{"compound": "Y₈GaSb₃Te₄", "space_group": "R3̄m", "method": "DFT-PBEsol", "energy of formation [eV per atom]": -1.3}